derived from AMSET without the carriers' screening of phonons (r²SCAN's bands fitted to HSE06's, with spin-orbit coupling), and from the phonons' Boltzmann equation (r²SCAN) predicts that Y2Mo4O15 (yttrium molybdenum oxide) in P21/c has a peak figure of merit with electrons at 900 K for the lattice scaled from 300 K of 0.020.

derived from AMSET without the carriers' screening of phonons (r²SCAN's bands fitted to HSE06's, with spin-orbit coupling), and from the phonons' Boltzmann equation (r²SCAN+rVV10) gives YZr2Ni3InBi2 in Imm2 (temperature: 300) a peak figure of merit with electrons at 900 K for the lattice scaled from 300 K of 1.44.